Relaxed structures from a DFT study of Ca on Al's site in ScAl7N8 (Cm)

They can include metastable forms and reference structures, such as a clean host or a free molecule. Learned potentials proposed many of the starting structures, and made any amorphous part.

A periodic cell (Al27CaN32Sc4, charge +1, net moment 2 μB), relaxed in DD-RSH-CAM with forces of up to 0.14 eV/Å left:
64
Lattice="-5.0116 6.3218 5.4805 5.0116 6.3218 -5.4805 -5.0257 6.3218 -5.484" pbc="T T T"
Al 0.012 11.053 -8.174
N -0.649 9.467 -7.407
Al -2.534 9.474 -7.313
Al -2.464 12.642 -7.289
N -0.55 12.642 -7.281
Al -2.534 15.81 -7.313
Sc -4.945 6.32 -5.465
N 2.297 6.32 -5.469
Al -4.986 9.459 -5.47
N -3.062 9.491 -5.468
Sc -0.009 9.539 -5.458
N 2.061 9.463 -5.473
N -2.989 12.642 -5.471
Al -4.986 15.825 -5.47
N -3.062 15.793 -5.468
Al -2.477 11.077 -4.556
Al -2.477 14.207 -4.556
Al -2.473 7.946 -4.49
N -5.559 7.974 -4.473
Al 2.612 7.984 -4.476
N -5.628 10.941 -4.546
N -0.612 11.186 -4.481
N -5.628 14.343 -4.546
N -5.559 17.31 -4.473
N -0.651 8.039 -4.363
Al -4.975 10.939 -2.841
Al -4.975 14.345 -2.841
N -3.11 4.723 -2.689
Al 0.019 4.721 -2.687
N 1.941 4.751 -2.71
Al -5 7.909 -2.693
N -3.11 7.917 -2.689
Al 0.019 7.92 -2.686
N 1.941 7.889 -2.71
N -3.088 11.05 -2.723
Al 0.007 11.058 -2.74
N -3.088 14.234 -2.723
N -5.684 12.642 -2.278
N -0.622 6.32 -1.928
N -5.66 9.496 -1.926
Al -7.588 12.642 -1.914
Al -2.437 12.642 -1.931
N -0.579 12.642 -1.907
N -0.533 3.126 -1.781
Al -2.432 3.162 -1.809
Al -2.51 6.32 -1.836
Al -2.432 9.479 -1.81
N -0.533 9.515 -1.781
Ca -5.105 12.642 -0.083
Al -4.989 6.32 0.042
N -3.029 6.32 0.025
Sc -0.021 6.32 0.002
Sc -5.02 9.423 0.022
N -2.95 9.499 0.008
N -7.842 12.642 -0.024
Al -2.478 4.717 0.932
Al -2.478 7.923 0.932
N -5.624 7.777 1
Al -7.484 11.016 0.991
Al -2.4 10.978 1.004
N -5.663 10.923 1.117
N -3.112 4.73 2.733
Al -5.005 7.904 2.741
N -3.112 7.91 2.733

A periodic cell (Al27CaN32Sc4, net moment 1 μB), relaxed in DD-RSH-CAM with forces of up to 0.15 eV/Å left:
64
Lattice="-5.0116 6.3218 5.4805 5.0116 6.3218 -5.4805 -5.0257 6.3218 -5.484" pbc="T T T"
Al 0.016 11.038 -8.176
N -0.646 9.454 -7.4
Al -2.532 9.476 -7.321
Al -2.465 12.636 -7.299
N -0.55 12.636 -7.287
Al -2.532 15.796 -7.322
N 2.313 6.315 -5.469
Sc 4.937 6.314 -5.469
Al -4.983 9.457 -5.465
N -3.063 9.495 -5.473
Sc -0.01 9.512 -5.456
N 2.063 9.451 -5.473
N -2.979 12.636 -5.473
Al -4.983 15.815 -5.465
N -3.062 15.778 -5.474
Al -2.512 7.923 -4.501
Al 2.613 7.917 -4.516
N -5.544 8.007 -4.453
N -5.621 10.947 -4.542
Al -2.47 11.072 -4.549
N -0.604 11.172 -4.499
Al -2.47 14.201 -4.549
N -5.62 14.325 -4.542
N -5.544 17.265 -4.453
N -0.688 8.028 -4.359
Al -4.973 10.944 -2.832
Al 0.017 11.056 -2.755
Al -4.973 14.328 -2.832
N -3.108 4.717 -2.676
Al 0.014 4.714 -2.694
N 1.937 4.748 -2.719
Al -4.995 7.912 -2.695
N -3.109 7.912 -2.676
Al 0.014 7.914 -2.694
N 1.937 7.88 -2.719
N -3.082 11.051 -2.721
N -3.082 14.22 -2.721
N -5.697 12.636 -2.25
N -0.544 12.636 -1.969
N -0.621 6.314 -1.927
N -5.658 9.496 -1.919
Al -7.617 12.636 -1.883
Al -2.413 12.636 -1.852
Al -2.433 3.149 -1.809
N -0.531 3.117 -1.784
Al -2.509 6.315 -1.833
Al -2.433 9.479 -1.809
N -0.531 9.511 -1.784
Ca -5.041 12.636 -0.064
Al -4.986 6.314 0.034
N -3.027 6.314 0.029
Sc -0.01 6.314 -0.001
Sc -5.021 9.437 0.025
N -2.948 9.499 0.008
N -7.937 12.636 -0.014
Al -2.472 4.701 0.933
Al -2.472 7.927 0.932
N -5.615 7.779 0.981
Al -7.523 11.027 0.981
Al -2.398 11.034 0.964
N -5.699 10.921 1.121
N -3.103 4.72 2.73
Al -4.994 7.894 2.726
N -3.102 7.909 2.73

A periodic cell (Al27CaN32Sc4, charge +2, net moment 1 μB), relaxed in DD-RSH-CAM with forces of up to 0.29 eV/Å left:
64
Lattice="-5.0116 6.3218 5.4805 5.0116 6.3218 -5.4805 -5.0257 6.3218 -5.484" pbc="T T T"
Al 0.042 11.046 -8.133
N -0.606 9.449 -7.321
Al -2.506 9.481 -7.322
Al -2.437 12.644 -7.283
N -0.543 12.645 -7.285
N 1.95 9.4 -5.469
Al -4.942 9.457 -5.492
N -2.944 12.644 -5.457
Al -4.94 15.833 -5.492
Sc -0.125 9.305 -5.368
N -2.956 9.436 -5.442
Sc -5.013 12.645 -5.354
N -2.956 15.853 -5.442
N -5.655 10.896 -4.58
N -5.655 14.394 -4.579
Al -2.626 7.761 -4.506
Al 2.666 7.938 -4.497
Al -2.449 11.068 -4.547
N -0.572 11.082 -4.545
Al -2.45 14.22 -4.548
N -5.502 8.051 -4.429
N -5.501 17.239 -4.429
N -0.745 5.486 -4.318
N -0.739 7.163 -4.324
Al -5 10.909 -2.889
Al -4.999 14.38 -2.887
Al 0.058 11.035 -2.79
N -3.084 4.742 -2.667
N 1.939 4.764 -2.715
Al -4.969 7.921 -2.654
N -3.083 7.905 -2.668
N 1.94 7.881 -2.715
N -3.101 11.08 -2.72
N -3.1 14.211 -2.722
Al 0.031 4.866 -2.62
Al 0.031 7.781 -2.621
N -5.757 12.645 -2.381
N -0.476 12.645 -2.062
Al -2.296 12.646 -1.955
N -0.542 3.18 -1.867
N -0.541 9.467 -1.867
Al -7.674 12.645 -1.921
Al -2.477 3.154 -1.802
Al -2.511 6.323 -1.762
Al -7.517 9.487 -1.843
N -5.616 9.519 -1.84
Al -2.476 9.492 -1.802
N -0.623 6.324 -1.731
Ca -4.6 12.633 -0.52
N -8.122 12.645 -0.097
Al -4.994 6.321 0.029
N -3.063 9.569 0.012
N -2.474 12.645 -0.021
Sc -0.197 12.645 -0.003
N -3.064 6.323 0.059
Sc -5.139 9.655 0.115
Al -2.519 4.684 0.908
N -5.585 7.881 0.936
Al -2.519 7.962 0.909
Al -2.343 11.03 0.985
Al -7.64 11.207 0.976
N -3.086 4.693 2.715
Al -4.953 7.933 2.691
N -3.087 7.954 2.715

A periodic cell (Al27CaN32Sc4, charge +1, net moment 2 μB), relaxed in HSE06 with forces of up to 0.16 eV/Å left:
64
Lattice="-5.0116 6.3218 5.4805 5.0116 6.3218 -5.4805 -5.0257 6.3218 -5.484" pbc="T T T"
Al 0.01 11.052 -8.161
N -0.638 9.464 -7.398
Al -2.516 9.477 -7.32
Al -2.452 12.655 -7.303
N -0.543 12.654 -7.289
Al -2.525 15.807 -7.322
N 2.314 6.316 -5.473
Sc 4.934 6.33 -5.475
Al -4.97 9.468 -5.464
N -3.053 9.498 -5.48
Sc -0.004 9.515 -5.456
N 2.068 9.46 -5.471
N -2.983 12.646 -5.485
Al -4.981 15.815 -5.472
N -3.048 15.779 -5.467
N -5.617 10.961 -4.551
Al -2.468 11.082 -4.557
Al -2.496 7.93 -4.504
Al 2.615 7.926 -4.518
N -5.539 8.019 -4.462
N -0.6 11.179 -4.501
Al -2.47 14.196 -4.546
N -5.623 14.337 -4.539
N -5.515 17.275 -4.456
N -0.661 7.996 -4.387
Al -4.958 10.955 -2.841
Al 0.024 11.062 -2.756
Al -4.963 14.337 -2.827
N -3.118 4.723 -2.663
N 1.951 4.756 -2.73
Al -4.981 7.917 -2.706
N -3.092 7.921 -2.682
Al 0.034 7.925 -2.712
N 1.95 7.895 -2.719
N -3.073 11.057 -2.727
N -3.072 14.232 -2.72
Al 0.06 4.73 -2.609
N -5.688 12.64 -2.252
N -0.54 12.647 -1.973
N -0.613 6.325 -1.943
N -5.642 9.506 -1.914
Al -7.607 12.635 -1.893
Al -2.411 12.641 -1.865
N -0.529 3.128 -1.804
Al -2.442 3.157 -1.802
Al -2.511 6.323 -1.834
Al -2.425 9.491 -1.819
N -0.521 9.511 -1.79
Ca -5.015 12.622 -0.071
Al -4.979 6.317 0.027
N -3.024 6.328 0.021
Sc -0.015 6.333 -0.001
Sc -4.995 9.427 -0.014
N -2.952 9.507 0.009
N -7.915 12.635 -0.013
Al -2.472 4.716 0.927
Al -2.473 7.925 0.939
N -5.603 7.813 0.967
Al -7.654 11.04 0.988
Al -2.371 11.042 0.957
N -5.772 10.912 1.197
N -3.095 4.72 2.726
Al -4.981 7.896 2.722
N -3.094 7.915 2.736

A periodic cell (Al27CaN32Sc4, charge +1, net moment 2 μB), relaxed in DD-RSH-CAM with forces of up to 0.19 eV/Å left:
64
Lattice="-5.0116 6.3218 5.4805 5.0116 6.3218 -5.4805 -5.0257 6.3218 -5.484" pbc="T T T"
Al 0.011 11.052 -8.163
N -0.639 9.466 -7.399
Al -2.517 9.478 -7.321
Al -2.45 12.656 -7.305
N -0.542 12.656 -7.29
Al -2.526 15.809 -7.322
N 2.318 6.316 -5.473
Sc 4.931 6.33 -5.476
Al -4.973 9.47 -5.461
N -3.054 9.498 -5.48
Sc -0.004 9.514 -5.455
N 2.068 9.461 -5.471
N -2.978 12.646 -5.486
Al -4.984 15.814 -5.47
N -3.051 15.778 -5.466
N -5.616 10.963 -4.551
Al -2.466 11.084 -4.558
Al -2.495 7.93 -4.502
Al 2.617 7.928 -4.518
N -5.54 8.02 -4.462
N -0.6 11.178 -4.501
Al -2.469 14.195 -4.546
N -5.622 14.337 -4.538
N -5.516 17.274 -4.455
N -0.664 7.995 -4.385
Al -4.958 10.951 -2.847
Al 0.024 11.064 -2.757
Al -4.963 14.343 -2.831
N -3.118 4.722 -2.665
N 1.948 4.757 -2.731
Al -4.981 7.919 -2.71
N -3.094 7.922 -2.681
Al 0.03 7.923 -2.711
N 1.948 7.897 -2.719
N -3.075 11.058 -2.728
N -3.074 14.233 -2.719
Al 0.058 4.732 -2.604
N -5.689 12.641 -2.247
N -0.54 12.648 -1.975
N -0.612 6.325 -1.94
N -5.643 9.507 -1.916
Al -7.613 12.635 -1.89
Al -2.409 12.641 -1.867
N -0.528 3.129 -1.805
Al -2.439 3.157 -1.801
Al -2.509 6.323 -1.835
Al -2.421 9.492 -1.819
N -0.521 9.512 -1.79
Ca -5.014 12.619 -0.065
Al -4.981 6.315 0.03
N -3.025 6.328 0.02
Sc -0.011 6.334 -0.001
Sc -4.989 9.415 -0.019
N -2.949 9.506 0.008
N -7.918 12.635 -0.012
Al -2.469 4.716 0.926
Al -2.468 7.925 0.939
N -5.604 7.811 0.97
Al -7.66 11.04 0.986
Al -2.367 11.041 0.957
N -5.773 10.903 1.197
N -3.095 4.723 2.724
Al -4.98 7.895 2.722
N -3.094 7.914 2.735
